DFT results

When AgCd2AlSe4 (space group I-42m) is calculated with G0W0 with spin-orbit coupling, the theoretical electronic band gap is 2.00 eV.
When UWC2 (space group Pnma) is calculated with DFT-r2SCAN, the theoretical electronic band gap is 0.00 eV.
We ran DD-RSH-CAM with spin-orbit coupling on TlAgZn2S4 (space group I-42m) and found that its theoretical electronic band gap is 1.82 eV.
We ran DFT-r2SCAN on MnP-type RuP and found that its theoretical electronic band gap is 0.00 eV.
We ran HSE06+D3 on Mg2Ga2Se2S3 (space group P-3m1) and found that its theoretical electronic band gap is 2.71 eV.
We ran DFT-HSE06 on Gd4C2I5 (space group C2/m) and found that its theoretical electronic band gap is 0.00 eV.
We ran DFT-HSE06 on Dy2TlN (space group P63/mmc) (remark: 4f levels left out) and found that its theoretical electronic band gap is 0.00 eV.
When La7In3 (space group Immm) is calculated with r2SCAN+rVV10, the theoretical electronic band gap is 0.00 eV.
We ran DFT-r2SCAN on Zr2CoP (space group P21/m) and found that its theoretical electronic band gap is 0.00 eV.
We ran r2SCANh on Cu16Cd7SnSi8Se24S8 (space group Cm) and found that its theoretical electronic band gap is 1.63 eV.
We ran DFT-HSE06 on Sr3SbBO3 (space group P63/mmc) and found that its theoretical electronic band gap is 2.95 eV.
When Sr16Sc7TiW8O48 (space group P-1) is calculated with r2SCAN+U, the theoretical electronic band gap is 0.57 eV.
When GaGeO3 (space group C2/c) is calculated with DFT-HSE06, the theoretical electronic band gap is 3.36 eV.
When Cu3BS4 (space group I-42m) is calculated with DFT-HSE06, the theoretical electronic band gap is 0.00 eV.
We ran DFT-HSE06 on Re3Se4Br (space group P21/c) and found that its theoretical electronic band gap is 2.14 eV.
Experimentally, CaTiO3 (Pnma) has a band gap of 3.6 eV (approximate). When orthorhombic perovskite CaTiO3 is calculated with HSEsol, the theoretical electronic band gap is 3.96 eV.
Measurements on HgGa2Se4 (I-4) find a band gap of 1.95 eV (defect chalcopyrite, 298 K). When defect chalcopyrite HgGa2Se4 is calculated with DFT-HSE06, the theoretical electronic band gap is 1.77 eV.
When CuNiPdO4 (space group Imma) is calculated with r2SCANh, the theoretical electronic band gap is 0.75 eV.
When ZnAl2GeN4 (space group I-42m) is calculated with G0W0 with spin-orbit coupling, the theoretical electronic band gap is 4.59 eV.
We ran r2SCAN+rVV10 on SrCuBi (space group P63/mmc) and found that its theoretical electronic band gap is 0.00 eV.
We ran DFT-HSE06 on CdZn2S3 (space group Cc) and found that its theoretical electronic band gap is 2.82 eV.
We ran G0W0 with spin-orbit coupling on Al2GeTe (space group I-42d) and found that its theoretical electronic band gap is 1.69 eV.
We ran r2SCAN+rVV10 on SrMg6Zn3 (space group P21/m) and found that its theoretical electronic band gap is 0.00 eV.
When SrMg2Sb2 (space group P-3m1) is calculated with r2SCAN+rVV10, the theoretical electronic band gap is 1.31 eV.